Zr2At3Cl3 (space group Amm2, no. 38) by r2SCAN shifted to the HSE06 gap with spin–orbit coupling → 589 nm refractive index 1.79
La8RuIr2Pd (space group P2/m, no. 10) by r2SCAN meta-GGA → absolute value of the nuclear quadrupole coupling constant of iridium 297 MHz, highest nuclear quadrupole resonance frequency of iridium 169 MHz
Mg2Ni3IrSi4 (space group P-4m2, no. 115), 193Ir Mössbauer spectroscopy by r2SCAN meta-GGA → QS(Ir) 1.30 mm/s, EFG tensor eigenvalue Vzz for Ir 8.44 ×10²¹ V/m², quadrupole asymmetry parameter for iridium 0.00
Ca2FeN2 (space group C2/m), Fe 2p core level, reference: LaFePO, in space group 129 by r2SCAN meta-GGA → binding energy relative to the valence band maximum 707.98 eV, core-level shift 1.18 eV, core-level shift due to final-state effects 0.57 eV
Tb3Mn2C6 (space group P6_3/m, no. 176) by r2SCAN meta-GGA → stiffness constant D in the magnon dispersion E = Dq² 901 meV Å², exchange stiffness constant 7.4 pJ/m
Na3Gd(CO3)3 (space group Ama2, no. 40) by r2SCAN with spin–orbit coupling → magnetocrystalline anisotropy constant 0.055 MJ/m³, magnetocrystalline anisotropy (MCA) 0.066 meV per magnetic atom
VPd5Au2 (space group I4/mmm, no. 139) by r2SCAN meta-GGA → absolute value of the nuclear quadrupole coupling constant of gold 32.8 MHz, highest nuclear quadrupole resonance frequency of gold 16.4 MHz
Ca3Pu2ZrN6 (space group C2/m, no. 12) by r2SCAN meta-GGA → 2p orbital population per N atom (occupied states) 4.2, occupied N 2p band centre relative to the VBM -2.64 eV
Rb4P3 (space group Cmcm, no. 63) by r2SCAN+rVV10 shifted to the HSE06 gap → α at 589 nm (direct transitions only) 7.8 per μm, ideal PCE at 0.5 μm absorber thickness (direct transitions only) 21.4 %
Cr3Ni5 (space group Cmmm) by r2SCAN with spin–orbit coupling → magnetocrystalline anisotropy constant 0.068 MJ/m³, magnetocrystalline anisotropy (MCA) 0.0097 meV per magnetic atom
Fe5Ga3 (space group Cmmm, no. 65) by r2SCAN with spin–orbit coupling → magnetocrystalline anisotropy constant 0.057 MJ/m³, magnetocrystalline anisotropy (MCA) 0.0073 meV per magnetic atom, anisotropy field 0.097 T, κ (magnetic hardness) 0.18, theoretical limit of the magnetic energy product (BH)_max 108 kJ/m³
AuCrSe2 (space group R-3m, no. 166) by r2SCAN with spin–orbit coupling → orbital moment of Cr for c-axis magnetisation 0.019 μ_B, orbital moment of Se for c-axis magnetisation 0.007 μ_B, orbital magnetic moment of chromium with spins along the a axis -0.011 μ_B
Eu(CH3ON)2(HCO2)3 (space group C2, no. 5) by r2SCAN meta-GGA → rms displacement of O along the a axis at 298 K 0.146 Å, rms displacement of O along the b axis at 298 K 0.166 Å, root-mean-square displacement of oxygen along the c axis at 298 K 0.150 Å
SrBiTeO6 (space group P-31c) by HSE06 hybrid DFT → maximum absolute local magnetic moment on Bi (atomic-sphere integration) 0.14 μ_B, maximum absolute local magnetic moment on O (atomic-sphere integration) 0.12 μ_B
Mg3Hg (space group P6_3/mmc, no. 194) by r2SCAN meta-GGA → EFG tensor eigenvalue Vzz for Hg 0.14 ×10²¹ V/m², quadrupole asymmetry parameter for mercury 0.00, absolute value of the nuclear quadrupole coupling constant of mercury 1.34 MHz, highest nuclear quadrupole resonance frequency of mercury 0.668 MHz
Ga0.8125In0.1875N–Al0.9375In0.0625N heterointerface on a (0001) Al0.0625Ga0.9375N substrate by HSE06 with spin–orbit coupling (remark: this method failed a lab check: barrier for holes) → valence band step from Al0.9375In0.0625N to Ga0.8125In0.1875N 0.715 eV
TiTeSe4 (space group C2/m, no. 12) by r2SCAN+rVV10 shifted to the HSE06 gap → α at 589 nm (direct transitions only) 33 per μm
SrRuOsP2 (space group I-4m2, no. 119), 189Os Mössbauer spectroscopy by r2SCAN meta-GGA → osmium nuclear quadrupole coupling e²Qq 15.84 mm/s, EFG tensor eigenvalue Vzz for Os 22.2 ×10²¹ V/m², quadrupole asymmetry parameter for osmium 0.00
La3In5O12 (space group Ia-3d, no. 230), for T = 300 K by r2SCAN meta-GGA → force from third-order IFCs as % of that from second-order IFCs at classical thermal displacements 17, percentage of the inverse lifetime of heat-carrying phonons due to four-phonon collisions 3, percentage of lattice thermal conductivity from wave-like tunnelling 17
C16H8Cl2N2O2S2 (space group P-1, no. 2) by r2SCAN+rVV10 shifted to the HSE06 gap → α at 589 nm (direct transitions only) 13 per μm
Zr2Cr2Ge2C (space group C2/m, no. 12) by r2SCAN with spin–orbit coupling → magnetocrystalline anisotropy constant 0.046 MJ/m³, magnetocrystalline anisotropy (MCA) 0.015 meV per magnetic atom
Bi2O2S (space group Pnnm, no. 58) by r2SCAN meta-GGA → rms displacement of Bi along the a axis at 298 K 0.106 Å, rms displacement of Bi along the b axis at 298 K 0.096 Å, root-mean-square displacement of bismuth along the c axis at 298 K 0.112 Å, rms displacement of O along the a axis at 298 K 0.089 Å, rms displacement of O along the b axis at 298 K 0.095 Å, root-mean-square displacement of oxygen along the c axis at 298 K 0.088 Å
Co2Ni9Pd (space group P4/mmm, no. 123) by r2SCAN with spin–orbit coupling → magnetocrystalline anisotropy constant -1.23 MJ/m³, magnetocrystalline anisotropy (MCA) -0.092 meV per magnetic atom
La2MnAgAs2O2 (space group P-4m2, no. 115) by r2SCAN with spin–orbit coupling → orbital moment of Mn for c-axis magnetisation 0.013 μ_B, orbital moment of As for c-axis magnetisation 0.007 μ_B, orbital magnetic moment of manganese with spins along the a axis 0.017 μ_B, orbital magnetic moment of arsenic with spins along the a axis 0.013 μ_B
luzonite-type In3GaAs4 (space group P-43m), interstitial In, in the growth that favours it most by r2SCAN+rVV10 with HSE06 band edges (remark: further charges may be stable) → formation energy E_f of the defect with charge +3 for a Fermi level at the top of the valence band 1.28 eV, formation energy E_f of the defect with charge +2 for a Fermi level at the top of the valence band 1.30 eV, formation energy E_f of the defect with charge +1 for a Fermi level at the top of the valence band 1.54 eV, formation energy E_f of the defect with charge 0 for a Fermi level at the top of the valence band 2.12 eV
Y2Rh2Au (space group P4/mbm, no. 127) by r2SCAN meta-GGA → EFG tensor eigenvalue Vzz for Au 35.2 ×10²¹ V/m², quadrupole asymmetry parameter for gold 0.00
monoclinic ZrO2 (space group P2_1/c, no. 14), substitutional Nb on the Zr site, under the most favorable growth conditions for the defect by r2SCAN with HSE06 band edges → formation energy ΔEf with the Fermi level at the center of the bandgap -0.87 eV
Bi4GeTe6S (space group P-3m1, no. 164) by r2SCAN with spin–orbit coupling (remark: The undoped crystal's own electrons and holes change the coefficient by 10 μV/K or more up to 10¹⁹ per cm³ at 300 K, up to 10²⁰ at 600 K and up to 10²⁰ at 900 K, and the second set's often at heavier doping and lower temperature too. Those values, of which some even have their sign reversed, hang on the gap, and on giving electrons and holes the same relaxation time. r2SCAN can close a real gap. HSE06 gives these bands a gap of 0.06 eV) → thermoelectric power of the undoped crystal at 300 K -21 μV K⁻¹, thermoelectric power of the undoped crystal at 600 K -13 μV K⁻¹, thermoelectric power of the undoped crystal at 900 K -34 μV K⁻¹
PbBr2(001) deposited on GaTe(20-1) by r2SCAN+rVV10 with HSE06 band edges (remark: this method missed its lab check) → conduction band step from GaTe to PbBr2 0.03 eV
NaBaBO3 (space group C2/m), at 300 K by r2SCAN meta-GGA → phonon thermal conductivity (κph) 2.0 W/mK, phonon thermal conductivity κph in grains of size 100 nm 1.7 W/mK, lattice thermal diffusivity (D_lat) 0.88 mm²/s, heat-capacity-weighted anharmonic linewidth (% of frequency) 3.7
CsRb3Os2O8 (space group P-3m1) by r2SCAN meta-GGA → EFG tensor eigenvalue Vzz for Os -1.85 ×10²¹ V/m², quadrupole asymmetry parameter for osmium 0.03
NbPtAuZn (space group P4mm, no. 99), 197Au Mössbauer spectroscopy by r2SCAN meta-GGA → QS(Au) -0.02 mm/s, EFG tensor eigenvalue Vzz for Au -0.165 ×10²¹ V/m², quadrupole asymmetry parameter for gold 0.00